Calculated properties

When Zr2SnPt (C2/m) (4 + 4 superlattice) is calculated with HSE06, the computed band gap is 0.00 eV.
We ran MS2 on Hf2Pd2Ni2ZnGa (P-4m2) (1 + 1 superlattice) and found that its computed band gap is 0.00 eV.
We ran v2-sregTM on a two-dimensional (2D) nanosheet of Te2As2S (two layers, turned 180°, Te over S) and found that its computed band gap is 0.91 eV.
We ran HSE06 on Ca2Rh2SiGeN2 (P4mm) (1 + 1 superlattice) and found that its computed band gap is 0.00 eV.